DFT results

compound  system  functional  greatest force pulling the NH back [eV/Å]  rise of the NH at the greatest force [Å]  angle of its flight from the normal (as the NH comes clear) [degrees]  kinetic energy of its lateral motion (as the NH comes clear) [eV]  kinetic energy of its rotation and vibration (as the NH comes clear) [eV]  kinetic energy of the slab (as the NH comes clear) [eV]
β-Si3N4(0001) with 6.0 F and 6.0 NH per nm²  recoil ejection of NH from the surface, 12.06 eV center-of-mass recoil of NH along the outward normal, with its N atom 1.32 Å below the highest atom and 2 N-Si bonds to the substrate, cell area 1.50 nm², T = 0 K, one trajectory  r²SCAN molecular dynamics  7.78  0.89  42  0.39  0.41  2.52